Calculated properties

compound  symmetry  functional  volume [Å³/atom]
Cs2CoCl6  Fm-3m  HSE06 hybrid DFT  31